DFT results

orthorhombic FeAs4 (space group C2221), point defect H_{i}, in the growth that favours it most / r2SCAN with HSE06 band edges / formation energy with Fermi level in mid gap 1.29 eV
Ba4Bi3O10 (space group I4/mmm), (105) surface, ending in half a plane of Ba2O over O / DFT-r2SCAN / tensile surface stress averaged over directions 0.9 N/m
monoclinic barium molybdate(VI) (BaMoO4) (space group C2/m), (001)-oriented surface, top layer O (out of BaO3), then O, from the bulk band edges / DFT-r2SCAN / electron affinity 3.56 eV
orthorhombic La3Gd5O12(011) slab (space group I212121), top layer O, then GdO2 and 2 La, from the bulk band edges / DFT-HSE06 / ionization potential 5.23 eV
Mg3Ta6O11 (space group P-3m1), (0001) surface, ending in Mg over 3 O / DFT-r2SCAN / work function 3.09 eV
orthorhombic strontium pyrotantalate (Sr2Ta2O7) (space group Cmc21), neutral point defect V_{O}, site 4a at 0 0.15 1.0, O-rich / DFT-r2SCAN / unrelaxed formation energy 6.64 eV / change of net moment 0.0 μB
hexagonal Sr3SbBO3 (space group P63/mmc), point defect V_{B}, in the growth that favours it most / r2SCAN with HSE06 band edges / formation energy with Fermi level at valence band top (charge 0) 7.18 eV / formation energy with Fermi level at valence band top (charge -1) 7.25 eV / formation energy with Fermi level at valence band top (charge -2) 8.09 eV / formation energy with Fermi level at valence band top (charge -3) 9.36 eV
Sc3Se4 (space group Cmmm), (201) surface, ending in Sc3Se4 over Sc3Se4 / DFT-r2SCAN / surface energy 0.46 J/m2